At the HSE06 level, a defect pair of interstitial O and Ga-site Al in indium gallium zinc oxide (InGaZnO4) [P2/m] (Ga and Zn ordered in rows, charge +1, spin 1/2, about Cs symmetry, nucleus: In with 6 O at 2.09 to 2.27 Å, 3.01 Å from the atom with the most spin, mean of 2 alike) (remark: the isotropic part lacks core polarization) shows an isotropic ¹¹⁵In hyperfine coupling a of -70.2 MHz and an axial ¹¹⁵In hyperfine coupling b (A∥ = a + 2b) of 6.24 MHz. According to DD-PBE0 on HSE06 geometries, Co on In's site in bixbyite In2O3 [Ia-3] (charge +1, spin 1/2, on the In site with 6 O at a mean 2.18 Å, about S6 symmetry, nucleus: In with 6 O at 2.12 to 2.27 Å, 3.3 Å from the atom with the most spin, mean of 6 alike) (remark: the isotropic part lacks core polarization) has an isotropic ¹¹⁵In hyperfine coupling a of 24.0 MHz and an axial ¹¹⁵In hyperfine coupling b (A∥ = a + 2b) of 1.52 MHz.